DFT results

r²SCAN run on Ti3Pt2NiGe3 [P3m1], (11-20) facet, film thickness 6.2 Å finished: surface energy = 2.17 J/m2
LDA run on Au4In10Bi [P-1], neutral Bi-on-Au antisite (site 2 of 2), 30-atom cell finished: density of states within about 0.4 eV of the Fermi level = 0.377 states/eV per atom
GGA-PBEsol run on CoNi2Zn [R-3m], (11-20) facet, film thickness 6.3 Å finished: work function = 4.40 eV
LDA (VWN) run on Nb3N2 [R-3c], (10-11) facet, film thickness 8.7 Å finished: density of states within about 0.2 eV of the Fermi level = 0.525 states/eV per atom
r²SCAN run on V2Co2Zn [P4/mbm] finished: lowest optical phonon at the zone centre (negative if imaginary) = 111.9 cm⁻¹
GGA-PBEsol run on Si5CGe4 [P1], arsenic substitutional on germanium (AsGe) (site 4 of 4), 1 of 12 replaced finished: density of states within about 0.4 eV of the Fermi level = 0.112 states/eV per atom
LDA run on rhombohedral CrCl3 [R-3], sheet, 2 layers finished: largest spin moment on one atom = 2.695 μB
r²SCAN+D3(BJ)-ATM run on ordered In0.25Ga0.625Al0.125P [P3m1], neutral missing gallium atom (VGa) (site 4 of 5), 48-atom cell, chemical potentials of the pure elements finished: formation energy = 4.72 eV
SevenNet-0 (machine-learned potential) run on Ti4Mo2Ge5 [C2/c], aluminum substitutional on germanium (AlGe) (next to 2 Ge, 4 Mo and 5 Ti), 1 of 20 replaced finished: substitution energy = 0.31 eV
PET-OMat-S (machine-learned potential) run on ScNiGa2 [Cmcm] finished: bulk modulus = 104 GPa
r²SCAN run on Ta3Mo2Rh [P4/mmm], tungsten substitutional on molybdenum (WMo), 1 of 8 replaced finished: density of states within about 0.4 eV of the Fermi level = 0.607 states/eV per atom
MACE-MPA-0 (machine-learned potential) run on Ga5Al2As6Sb [R3m], neutral antimony self-interstitial (Sb_i), 42-atom cell, chemical potentials of the pure elements finished: formation energy = 3.15 eV
HSE run on Ti2NAs [R3m], (11-20) facet, film thickness 4.7 Å (remark: doubtful: it includes the strain energy of another functional's geometry) finished: surface energy = 1.76 J/m2
PBEsol+SOC run on BaEuH2Cl2 [Imma] finished: largest spin moment on one atom = 6.615 μB, largest orbital moment on one atom, in size = 0.090 μB, energy of mixing from EuHCl and BaHCl in the P4/nmm structure = 26.63 meV/atom
HSE run on ZrPtSi [P6_3mc], (10-10) facet, film thickness 10.9 Å (remark: doubtful: the cells may differ in a second way, such as a distortion that only some of them made, so their differences needn't come from the stated change) finished: work function = 4.67 eV
TM run on MgRuO4 [Pnc2], neutral missing magnesium atom (VMg), 24-atom cell, chemical potentials of the pure elements (remark: doubtful: it includes the strain energy of another functional's geometry) finished: formation energy = 6.49 eV